DFT results

Task: estimate the PET-OMAD-S (machine-learned potential) result for ZnB12C2 (space group R-3m, rhombohedral).
Answer: ΔH_f 0.03 eV atom⁻¹

Task: estimate the GGA-PBE result for KNa3In2Al2 (space group P-4m2, tetragonal).
Answer: calculated bandgap 0.00 eV

Task: estimate the GGA-PBEsol result for Ag4Cu3In3 (space group Amm2) (at 5 GPa).
Answer: average DOS within approximately ±0.2 eV of the Fermi level 0.276 states/eV per atom

Q: What does LAK give for a sheet of WMo3SSe7 (-1% biaxial strain in its plane)?
A: The hole effective mass m_h* harmonically averaged over directions is 0.564 m_e, the E(ε) − E(0) is 3.151 meV/atom and the avg. in-plane σ_2D (tension > 0) is -1.495 N/m.